Simulation summary

Within DFT-r2SCAN, LiTaO$_{3}$ (R3c, No. 161) (LiNbO3-type structure, in tension along [10-10], other stresses relaxed) (remark: on a k-mesh that may miss the band edges) is found to have a calculated band gap (at 0% tensile strain) of 4.34 eV, a calculated band gap (at 1% tensile strain) of 4.30 eV, a calculated band gap (at 2.5% tensile strain) of 4.24 eV, a calculated band gap (at 5% tensile strain) of 4.14 eV, a calculated band gap (at 7.5% tensile strain) of 4.01 eV and a calculated band gap (at 8.8% tensile strain) of 3.97 eV.
Si (Fd-3m) (under a constant hydrostatic pressure of 4 GPa, in shear on (111) along [11-2], other stresses relaxed, stress and strain counted from the hydrostatic state) was studied in HSE06 on r2SCAN geometries (remark: on a coarse k-mesh that may miss the band edges), where its band gap (at r2SCAN's highest stress) equals 0.00 eV.
Within HSE06 on r2SCAN geometries, an ordered alloy with Ga on 1 of 4 In sites in InP (F-43m) (neutral In3GaP4 cell of symmetry P-43m, in tension along [111], other stresses relaxed) (remark: on a coarse k-mesh that may miss the band edges) is found to have a band gap (from the highest filled to the lowest empty level, so zero if the guest adds carriers, at r2SCAN's highest stress) of 0.43 eV.
Within DFT-r2SCAN, GaAs (F$\bar{4}$3m, No. 216) (in uniaxial strain normal to (111), lateral lattice held) (remark: on a k-mesh that may miss the band edges; past the first instability in r2SCAN) is found to have a calculated band gap (at 15% tensile strain) of 0.00 eV, a calculated band gap (at 16.5% tensile strain) of 0.00 eV and a calculated band gap (at 18% tensile strain) of 0.20 eV.
An ordered alloy with As on 1 of 8 N sites in AlN (P63mc) (wurtzite structure, neutral Al8N7As cell of symmetry P3m1, in shear on (10-10) along [-12-10], other stresses relaxed) was studied in DFT-r2SCAN (remark: on a k-mesh that may miss the band edges), where its calculated band gap (from the highest filled to the lowest empty level, so zero if the guest adds carriers, at 15.8% shear strain) equals 1.94 eV, its calculated band gap (from the highest filled to the lowest empty level, so zero if the guest adds carriers, at 17.5% shear strain) equals 2.02 eV, its calculated band gap (from the highest filled to the lowest empty level, so zero if the guest adds carriers, at 19.2% shear strain) equals 2.16 eV, its calculated band gap (from the highest filled to the lowest empty level, so zero if the guest adds carriers, at 21% shear strain) equals 2.33 eV, its calculated band gap (from the highest filled to the lowest empty level, so zero if the guest adds carriers, at 24.5% shear strain) equals 2.47 eV and its calculated band gap (from the highest filled to the lowest empty level, so zero if the guest adds carriers, at 28% shear strain) equals 2.60 eV.
Al$_{2}$O$_{3}$ (R$\bar{3}$c, No. 167) (corundum-type structure, in tension along [10-1-1], other stresses relaxed) was studied in DFT-r2SCAN (remark: on a k-mesh that may miss the band edges), where its calculated band gap (at 10% tensile strain) equals 6.20 eV, its calculated band gap (at 11.2% tensile strain) equals 5.99 eV and its calculated band gap (at 12.5% tensile strain) equals 5.77 eV.
Within DFT-r2SCAN, GaN (P6$_{3}$mc, No. 186) (wurtzite structure, in compression along [10-10], other stresses relaxed) (remark: on a k-mesh that may miss the band edges) is found to have a calculated band gap (at 10% compressive strain) of 1.94 eV, a calculated band gap (at 12% compressive strain) of 1.86 eV, a calculated band gap (at 14% compressive strain) of 1.79 eV, a calculated band gap (at 16% compressive strain) of 1.75 eV and a calculated band gap (at 17% compressive strain) of 1.75 eV.
SiC (P6$_{3}$mc, No. 186) (4H polytype, in shear on (10-10) along [-12-10], other stresses relaxed) was studied in HSE06 on r2SCAN geometries (remark: on a coarse k-mesh that may miss the band edges), where its band gap (at r2SCAN's highest stress) equals 0.00 eV.